Calculated properties

crystal & space group & theory & remark & E$_{f}$ [eV per atom] \\
\hline
InGa$_{2}$Sb$_{3}$ & P3m1 & revPBE+D3 & doubtful: it includes the strain energy of another functional's geometry & -0.15 \\